formula, space group, functional, remark, formation energy referenced to the Cm phases of Cd2Hg2ZnS5 and Cd2Hg2ZnSe5 [meV/atom]
monoclinic ZnHg2Cd2Se4S, "Cm, #8", PBEsol+D3, doubtful: it includes the strain energy of another functional's geometry, 1.769